Calculated properties

rVV10+SOC run on NpI3 (neptunium(III) iodide) (Cmcm, No. 63), freestanding sheet, 1-layer finished: CBM depth below vacuum = 4.5 eV